At the r²SCAN level, SrNi$_3$Ge$_2$ (C2/m, monoclinic) shows an interband ε2 (0.5 eV) of 87, an interband ε2 (0.75 eV) of 42, an interband ε2 (1 eV) of 30, an interband ε2 (1.25 eV) of 25, an interband ε2 (1.5 eV) of 17 and an interband ε2 (2 eV) of 11.